First-principles data

Calculations on the reaction RhCp(CO)2* → Rh(cyclo[CCHCHCHCH])(CO)2* + H* on Rh(211) with harmonic transition-state theory on RPBE//rev-vdW-DF2 (remark: a bond is so stretched that an adsorbate may be little more than its pieces; the barrier may be too low, as DFT didn't follow the whole path; it probably has a faster way to split) yield a log10 k_fwd (s⁻¹) at 200 °C of 7.6, a log10 k_fwd (s⁻¹) at 300 °C of 8.6 and a log10 k_fwd (s⁻¹) at 400 °C of 9.3.
Calculations on the splitting of an adsorbed N2 molecule into 2 N adatoms on Ru(10-15) with harmonic transition-state theory on optB88-vdW//rev-vdW-DF2 (remark: the same calculation in rev-vdW-DF2 missed its lab check on barriers) yield a log10 k_fwd (s⁻¹) at 200 °C of 7.4, a log10 k_fwd (s⁻¹) at 300 °C of 8.4, a log10 k_fwd (s⁻¹) at 400 °C of 9.1, a lg(k_rev/s⁻¹) at 300 °C, site-normalised, unit coverages of -2.9 and a log10 of the reaction probability per incident gas molecule at 300 °C of -0.8.
With harmonic transition-state theory on rev-vdW-DF2, we obtain for the elementary step CH3C(CH2)CH3* + * → CH3C(CH2)CH2* + H* on Mo(321) (remark: this method missed its lab check on barriers) a log10 k_fwd (s⁻¹) at 200 °C of 11.0, a log10 k_fwd (s⁻¹) at 300 °C of 11.3, a log10 k_fwd (s⁻¹) at 400 °C of 11.5, a lg(k_rev/s⁻¹) at 300 °C, site-normalised, unit coverages of 2.6 and a log10 of the reaction probability per incident gas molecule at 300 °C of 0.0.
With harmonic transition-state theory on r²SCAN+rVV10//rev-vdW-DF2, we obtain for the reaction Ti(N(CH3)2)2Cl* + AlH3Cl* → TiH(N(CH3)2)2Cl* + AlH2Cl* on Al-terminated γ-TiAl(110) (remark: the same calculation in rev-vdW-DF2 missed its lab check on barriers; a bond is so stretched that an adsorbate may be little more than its pieces; the slab's lower magnetic state isn't used) a log10 k_fwd (s⁻¹ per site, unit coverages) at 200 °C of 9.3, a log10 k_fwd (s⁻¹ per site, unit coverages) at 300 °C of 10.0, a log10 k_fwd (s⁻¹ per site, unit coverages) at 400 °C of 10.4 and a lg(k_rev/s⁻¹) at 300 °C, site-normalised, unit coverages of 8.6.